DFT results

formula & case & theory & remark & isotropic ²⁹Si hyperfine coupling a [MHz] & axial ²⁹Si hyperfine coupling b (A∥ = a + 2b) [MHz] \\
\hline
Si & Se$_\text{Si}$–V$_\text{Si}$ complex, charge +1, spin 1/2, about Cs symmetry, nucleus: Si with 4 Si at 2.35 to 2.36 Å, 5.89 Å from the atom with the most spin & DFT-HSE06 & the isotropic part lacks core polarization & -11.0 & -1.83 \\